Simulation summary

PBEsol run on chalcopyrite GaAlAs2 (I-42d) finished: formation energy = -0.4 eV/atom
HISS run on orthorhombic NbTiMo₄ (Cmmm) finished: average DOS within approximately ±0.2 eV of the Fermi level = 0.454 states/eV per atom
PET-OMAD-S (machine-learned potential) run on tetragonal CoPtSi₄ (P4/mmm) (remark: doubtful: the cell and its end members may not have kept one structure) finished: energy relative to the composition-weighted average of CoSi₂ and PtSi₂ in their Fm3̄m forms = -21.53 meV/atom
PBEsol run on TiCuAl (P63/mmc) finished: atomic volume = 14 Å³ per atom